amorphous SiO2 with a surface OH concentration of 4.1 × 10¹⁴ cm⁻², etch step (*O)3SiF + Cl2(g) → (*O)2SiClF + *OCl (Cl2 breaking the Si-O back bond), 1.45 nm² slab cell, reaction at the Si with starting bonds of 1.58 Å to F and 1.60, 1.61 and 1.63 Å to O, of which the 1.63 Å one is cleaved | r2SCAN+rVV10 (remark: one patch of a glass that a learned potential made; one site of one small amorphous model; the reference surface relaxed to a lower form; the surface is metastable, as it has a lower form) | zero-point correction to the activation barrier (from the adsorbed state): -0.03 eV | zero-point correction to the transition-state energy (relative to the separated reactants): -0.01 eV | zero-point correction to the adsorption energy before reaction: 0.02 eV | zero-point correction to the reaction energy (from the separated reactants to the product): 0.00 eV
manganese at the coincidence interface of copper (111) with silicon-terminated 3C-SiC(111), substituting on the most open Cu site, one solute atom per 0.72 nm², matched at 13:9 surface cells, rotated by 13.9°, SiC strained by -1.4% and -1.4% | r2SCAN (remark: not checked against measurements; an idealized interface, with no sites tried inside the SiC) | segregation energy from a substitutional site in bulk Cu (negative if bound): -0.04 eV
reaction MoO(OH)Cl2* + H* → MoOCl2* + H2O* on the Mo(111) surface | optB88-vdW//rev-vdW-DF2 (remark: the same calculation in rev-vdW-DF2 missed its lab check; the saddle is only one stage's, and another may be higher; DFT didn't follow the whole path) | activation barrier from the separately adsorbed reactants: 1.89 eV
amorphous InGaZnO4 of low density (4.75 g/cm³), Ga atom (bonded to 4 O; 3.51 Å from the defect) at an O vacancy (charge 0; the missing O was bonded to 2 Ga and 1 Zn; nearest metals Zn at 1.3 Å, Ga at 1.6 Å, Ga at 1.7 Å, Ga at 3.5 Å and In at 3.8 Å) | HSE06 on r2SCAN geometries (remark: such values missed their lab check; a learned potential made the glass; the sign means little, as η is near 1) | quadrupole coupling C_Q of ⁷¹Ga: 12.0 MHz
NH2/NH-terminated a-Si3N4 (4.3 NH2 nm⁻², 4.3 NH nm⁻²), etch step (*N)2SiF2 + H2O(g) → (*N)SiF2(OH) + *NH (H2O breaking the Si-N back bond; once the site has reacted with 1 HF), site: Si, initial bonds: F 1.59 Å, F 1.60 Å, N 1.72 Å, N 1.73 Å, bond broken: 1.72 Å, cell area: 1.16 nm² | transition-state theory on r2SCAN+rVV10 (remark: this method missed its lab check on barriers; its edge-sharing tetrahedra may be unusually reactive; one patch of a glass that a learned potential made; one site of one small amorphous model; the surface is metastable, as it has a lower form) | log10 of the rate of crossing the barrier in s⁻¹ (from the gas at 1 Torr, per free site, 250 °C): -7.5 | log10 of the rate of crossing the barrier in s⁻¹ (from the gas at 1 Torr, per free site, 600 °C): -3.6 | log10 of the rate constant of crossing the barrier in s⁻¹ (from the adsorbed state, 25 °C): -14.7 | log10 of the rate constant of crossing the barrier in s⁻¹ (from the adsorbed state, 250 °C): -3.2 | log10 of the rate constant of crossing the barrier in s⁻¹ (from the adsorbed state, 600 °C): 2.9
bare C54-TiSi2(001), surface Ti atom (bonded to 2 H and 8 Si; level with the adsorbate-free surface's top heavy atom) beside intact adsorbed H2, coverage 0.64 per nm² | r2SCAN ΔSCF on r2SCAN+rVV10 geometries (remark: its lab check passed, but had no case like this; the thin slab distorts; the surface is metastable, as it has a lower form) | core-level Ti 2p3/2 binding-energy shift (relative to the substrate's own line): 0.37 eV | initial-state part of the Ti 2p3/2 shift (relative to the substrate's own line): 0.67 eV | final-state (screening) part of the Ti 2p3/2 shift (relative to the substrate's own line): -0.30 eV
reaction Ru(acac)2(CO)2* → Ru(CH3C(O)CC(CH3)O)(acac)(CO)2* + H* on Al-terminated RuAl(100), acac: acetylacetonate | harmonic transition-state theory on rev-vdW-DF2 (remark: this method missed its lab check on barriers) | log10 of the forward rate constant in s⁻¹ (200 °C): 6.2 | log10 of the forward rate constant in s⁻¹ (300 °C): 7.4 | log10 of the forward rate constant in s⁻¹ (400 °C): 8.4 | log10 of the reaction probability per collision from the gas (300 °C): 0.0
hydrogenated amorphous SiCN with 39 atomic percent hydrogen (simulated as Si36N22C28H54), reaction Si-H + H2O → Si-OH + H2 of one molecule with one Si-H bond, at one 1.5 Å bond picked as typical, with the attacked Si bonded to 1 H, 1 N and 2 C, and the leaving H to 1 Si, with the molecule beside it, before it reacts | r2SCAN+rVV10 (remark: the glass is a bond-switching model) | distance from the attacked Si to the leaving H: 1.50 Å | distance from the attacked Si to the molecule's O: 4.36 Å | distance from the molecule's O to the transferred H: 0.97 Å | distance from the leaving H to the transferred H: 5.11 Å
IrSi (Pnma), N migration by the interstitial mechanism, in the fastest direction, along [010], under 1 bar each of NH3 and H2, as if the solution stayed dilute and no compound formed | r2SCAN+rVV10 + harmonic transition-state theory on rescaled r2SCAN geometries and vibrations (remark: not checked against measurements; reaching this path from the most stable site may cost more) | log10 of the permeability in atoms/(m s) (100 °C): -24.9 | log10 of the permeability in atoms/(m s) (400 °C): -3.4 | log10 of the permeability in atoms/(m s) (800 °C): 6.7
bare (-111) surface of monoclinic HfO2, surface Hf atom (bonded to 6 O, and to P of the adsorbate; 1.1 Å below the adsorbate-free surface's top heavy atom) beside intact adsorbed PH3, surface concentration Γ = 0.76 nm⁻² | HSE06 ΔSCF on r2SCAN+rVV10 geometries (remark: its lab check passed, but had no case like this; its calibration, in a metal, may not carry over; less sure for a transition metal in a compound) | core-level Hf 4f7/2 binding energy (from the vacuum level of the adsorbate-free surface, calibrated to one measured line): 21.75 eV
gas-phase ion-pair formation e⁻ + InEtCl2 → InEtCl⁺ + Cl⁻ + e⁻ | ωB97M-V//ωB97X-D3(BJ) (remark: not checked against measurements) | thermochemical threshold energy at 0 K: 7.17 eV
aqueous cleavage of the Si-O bond of SiF-O at a corner of the cage Si4O6, whose other corners bear H (a cluster model of SiO2) by water, model with 3 extra explicit waters, reacting associatively in pure water | LC-ωPBE-D3(BJ)/SMD//B3LYP-D4 (remark: this method missed its lab check) | Gibbs energy of the reactant complex relative to the separated reactants (25 °C): 23.6 kJ/mol | Gibbs energy of the first transition state relative to the separated reactants (Si-O forms, 25 °C): 32.1 kJ/mol | Gibbs energy of the first intermediate relative to the separated reactants (adduct, 25 °C): 9.6 kJ/mol | Gibbs energy of the second transition state relative to the separated reactants (H transfer, 25 °C): 19.3 kJ/mol | Gibbs energy of the second intermediate relative to the separated reactants (adduct, 25 °C): 18.9 kJ/mol | Gibbs energy of the product complex relative to the separated reactants (25 °C): -66.0 kJ/mol
the reaction Ti(NH3)Cl3* → Ti(HCl)(NH2)Cl2* on N/Ti-terminated TiN(100) | optB88-vdW//rev-vdW-DF2 (remark: the same calculation in rev-vdW-DF2 missed its lab check; further bonds break past the saddle) | activation barrier from the adsorbed reactant: 1.83 eV
solid-phase Zn(C5H14N2)Cl2 (with C5H14N2 given by the SMILES CN(C)CCCN), crystalline molecular solid, P21/c symmetry, primitive-cell Z = 8 | PBE0-D4//rev-vdW-DF2 (remark: the same calculation in rev-vdW-DF2 missed its lab check on differences between like compounds) | static sublimation energy (no vibrations): 142.1 kJ/mol | sublimation enthalpy at 298 K (estimated as the static energy minus 2RT): 137.1 kJ/mol | D4 dispersion part of the static sublimation energy: 78.3 kJ/mol
HF2⁻-mediated Si–O bond scission in [Si(OH)3–OB(OH)3]⁻ (borosilicate glass cluster model) in water, with 3 extra explicit water molecules and 1 M etchant, via an associative route | ωB97M-V/SMD//B3LYP-D4 (remark: this method missed its lab check; continuum solvation is poor at so high a charge) | gas-phase electronic part of the Gibbs energy barrier at 25 °C: 222.6 kJ/mol | continuum solvation part of the Gibbs energy barrier at 25 °C: -227.2 kJ/mol | zero-point part of the Gibbs energy barrier at 25 °C: 3.7 kJ/mol | thermal enthalpy part of the Gibbs energy barrier at 25 °C: -2.3 kJ/mol | entropic (-TΔS) part of the Gibbs energy barrier at 25 °C: 59.6 kJ/mol
amorphous Ga2O3, O atom (bonded to 3 Ga; 2.82 Å from the defect) (the lower in shift of 2 such) at an O vacancy (charge 0; the missing O was bonded to 3 Ga; nearest metals Ga at 1.4 Å, Ga at 1.6 Å, Ga at 2.1 Å, Ga at 3.0 Å and Ga at 3.4 Å) | r2SCAN (remark: not checked against measurements; a learned potential made the glass; with the core hole its sign may differ) | initial-state O 1s binding-energy shift (relative to its element's mean in the defect-free film): -0.19 eV | initial-state O 1s binding-energy shift (relative to the same atom without the defect): -0.09 eV
clean (0001) facet of Ru, reaction RuCpEt(CO)2 → Ru(C5H5)Et(CO)* + CO* (RuCpEt(CO)2 = dicarbonyl(cyclopentadienyl)(ethyl)ruthenium) at a full inhibitor layer of aniline (bound by aniline → C6H6N* + ½ H2; 1.9 per nm²), less one molecule per cell,, 1.57 nm² supercell, gas pressure 10 Pa | transition-state theory on rev-vdW-DF2//r2SCAN+rVV10 (remark: not checked against measurements; with estimated vibrations) | log10 of the rate constant of the reaction from the adsorbed state in s⁻¹ (250 °C): 11.0
Pd cluster of 2 atoms on the Si(111) surface, each top Si site bearing a single CH3, most stable configuration found, no reaction with the surface | HSE06+D3(BJ)//r2SCAN+rVV10 (remark: the same calculation in r2SCAN+rVV10 missed its lab check; may include a change of the surface itself; an atom lies within the surface; includes the cost of raising sunken adatoms to the surface; a much lower form may have been missed; rests on an intact structure that is metastable against reacting with the surface; a lower structure may have been missed; the heaped form may be barely stable, or a saddle) | binding energy per atom against isolated adatoms (positive if bound): -1.64 eV | energy to detach one atom as an isolated adatom: -3.29 eV
solid Mn(CO)5I, molecular crystal, space group Cmcm, 2 formula units per primitive cell | rev-vdW-DF2 (remark: this method missed its lab check on differences between like compounds; this functional's sublimation energies depend on the pseudopotentials) | static sublimation energy (no vibrations): 71.7 kJ/mol | sublimation enthalpy at 298 K: 66.9 kJ/mol | energy to separate the crystal into unrelaxed molecules: 72.9 kJ/mol | energy change of a free molecule on relaxing from its shape in the crystal: -1.2 kJ/mol
the reaction CH3NC(CH3)NCH* → CH3NC(CH3)NC* + H* on Ir(111) | rev-vdW-DF2 (remark: not checked against measurements) | reaction energy (each species adsorbed separately): -0.10 eV
gallium arsenide, Ca incorporated on the Ga sublattice, charge state -1, free-carrier scattering neglected, defect concentration 1 × 10²⁰ cm⁻³ | HSE06 (partly with r2SCAN force constants) + T-matrix and Boltzmann transport (remark: the same calculation in r2SCAN missed its lab check on dopants that give free carriers; the defect's scattering is probably a little low; from a small supercell, whose images affect the defect strongly) | lattice thermal conductivity at 300 K (free paths limited by boundaries to 20 nm): 5.60 W/(m K) | lattice thermal conductivity at 300 K (free paths limited by boundaries to 100 nm): 10.3 W/(m K) | lattice thermal conductivity at 300 K (free paths limited by boundaries to 1000 nm): 15.9 W/(m K)
loss of one N atom from adsorbed CH2N to the Al/Rh-terminated RhAl(110) surface, leaving CH2* and N* | harmonic transition-state theory on rev-vdW-DF2 (remark: this method missed its lab check on barriers) | log10 of the forward rate constant in s⁻¹ (200 °C): -9.1 | log10 of the forward rate constant in s⁻¹ (300 °C): -5.2 | log10 of the forward rate constant in s⁻¹ (400 °C): -2.4 | log10 of the backward rate constant in s⁻¹ (300 °C, per site at unit coverages): 2.5
elementary step CH3C(CH)CH3* + * → CH3C(C)CH3* + H* on TaSi2(10-12) with Si termination | optB88-vdW//rev-vdW-DF2 (remark: the same calculation in rev-vdW-DF2 missed its lab check) | activation barrier from the adsorbed reactant: 0.98 eV
ReTaSi (Ima2, no. 46), r2SCAN-relaxed structure, c < a < b | r2SCAN + SOC | mean Fermi velocity: 2.62 ×10⁵ m/s